Calculated properties

At the CCSD(T)//ωB97X-D3(BJ) level, the gas-phase dissociative ionization e⁻ + SiF2 → SiF⁺ + F + 2 e⁻ (remark: not checked against measurements) shows a thermodynamic threshold (T = 0 K) of 13.98 eV.
According to r²SCAN, one F atom replacing one O atom in a-InGaZnO4 cooled at a rate of 270 K ps⁻¹ (O site originally coordinated by two Ga at 1.90 and 2.04 Å and two In at 2.12 and 2.30 Å) (remark: a learned potential made the glass; not checked against measurements; one site in one model; in a larger cell the conduction band may take its electrons) has a (+1/-1) charge transition level below the CBM of -1.08 eV.
According to r2SCAN+rVV10, the reaction C2H3O2* → C2H3O* + O* at a full inhibitor layer of acetic acid (bound by AcOH → C2H3O2* + ½ H2; 6.8 per nm²) on bare Co(0001) surface (1.47 nm² supercell) (remark: other bonds change too) has a Bader partial charge on the reacting Co atom in the transition-state structure of 0.22 e, a Bader partial charge on the reacting C atom in the transition-state structure of 0.89 e and a Bader partial charge on the reacting O atom in the transition-state structure of -0.98 e.
At the PBE0-D3(BJ)//ωB97X-D3(BJ) level, the gas-phase dissociative ionization e⁻ + HfCl3(dmp) → HfCl3 + dmp⁺ (rearranged) + 2 e⁻ (dmp: 3-dimethylaminopropyl) (remark: not checked against measurements) shows a thermodynamic threshold (T = 0 K) of 9.06 eV.
According to CCSD(T) with measured sublimation enthalpies, the reaction MoO2(acac)2(g) + 4/3 O3(g) → Mo(s) + 10 CO(g) + 7 H2(g) (acac: acetylacetonate) has a reaction enthalpy at 298 K of -1.18 eV.
At the r2SCAN+rVV10 level, wz-AlN:Mg,Si with 16.7% Mg and 16.7% Si as percentages of all cation sites (zero external stress, single Al32Mg8Si8N48 SQS cell, concerted ferroelectric switching via layered hexagonal geometry) (remark: not checked against measurements) shows an energy barrier for polarization reversal of 243.5 meV per formula unit, an energy of the switched state referenced to the as-built state, dopants staying on the same sites of 1.0 meV per formula unit and a c-axis spontaneous polarization, half the polarization change on switching of 134.5 μC/cm2.
At the transition-state theory on r2SCAN+rVV10 level, the reaction HfCp(OMe)3 → C8H13HfO3* + H* (by C-H scission; HfCp(OMe)3 = (cyclopentadienyl)trimethoxohafnium) at a full inhibitor layer of acetic acid (bound by AcOH → C2H3O2* + ½ H2; 7.4 per nm²) on bare W(110) surface (1.48 nm² periodic slab, gas held at 10 Pa) (remark: not checked against measurements; assumes that the H is carried off; the inhibitors move aside, over an unknown barrier; with estimated vibrations) shows a log10 of net reaction events per site per second at 150 °C, disregarding competing reactions of -32.6, a log10 of net reaction events per site per second at 250 °C, disregarding competing reactions of -27.8 and a log10 of net reaction events per site per second at 350 °C, disregarding competing reactions of -24.5.
At the r2SCAN+rVV10 level, HfI4 adsorbed on a full inhibitor layer of aniline (bound by aniline + OH* → C6H6N* + H2O; 4.2 per nm²) on a-HfO2 (6.7 OH/nm²) (1.19 nm² supercell) (remark: one patch of a glass that a learned potential made) shows a shortest iodine–hydrogen distance, from the molecule to an inhibitor of 3.11 Å, a z(Hf, precursor) − z(top heavy atom, undisturbed layer) of 1.4 Å and a total Bader charge of the adsorbed molecule of 0.03 e.
According to DD-PBE0 on HSE06 geometries, Pt substituting for Si (Pt_Si) in alpha-quartz silica in P3221, no. 154 (charge +1, spin 1/2, about C2 symmetry, nucleus: Pt with 4 O at 1.83 to 1.89 Å, part of the defect and with the most spin) (remark: transition-metal guests' couplings missed their lab check; the ground state is unsure; much of the isotropic part may be the PAW potential's error; the orbital term is left out, and may be large) has an isotropic ¹⁹⁵Pt hyperfine coupling constant A_iso of -1414 MHz.
According to HISS, oxygen vacancy in amorphous Ga–Zn–O (Ga:Zn = 1:1) (162-atom supercell, sample 7, E_F at the CBM, referenced to ½O2) (remark: a learned potential made the glass; not checked against measurements) has a ΔE_f of the most stable configuration among the sites, q = +2 of 4.14 eV and a ΔE_f of the most stable configuration among the sites, q = 0 of 3.45 eV.
At the RPBE level, Ge-substituted Cu(111) with 25% Ge in the first atomic layer (remark: the added element's arrangement is assumed) shows a work function φ of 4.52 eV.
At the rev-vdW-DF2 level, the surface reaction RhCl(CO)2_ads → Rh(CO)2_ads + Cl_ads on Rh(111) with 6.0 × 10¹⁴ cm⁻² of preadsorbed O (surface cell area 1.01 nm²) (remark: the barrier may be too high, as the path starts above the reactants' lowest state; the layer rearranges into a higher form than its reference, and a lower one may exist) shows a breaking Rh-Cl bond distance at the TS of 3.32 Å, a TS imaginary mode frequency with a frozen slab (absolute value) of 67 1/cm, a Q_ads^TS (Bader, net) of -0.14 e and a change in forward activation energy on including zero-point energy of -0.04 eV.